According to HSE06, Bi2RbNaS4 [C2] has a mean distance from the Na site to its 6 nearest neighbours of 3.190 Å. According to r²SCAN, BiLaNa2Te4 [P2/m] has a mean distance from the Na site to its 6 nearest neighbours of 3.280 Å. At the r²SCAN level, Na2FrI2Br [Cm] shows a mean distance from the Na site to its 6 nearest neighbours of 3.213 Å.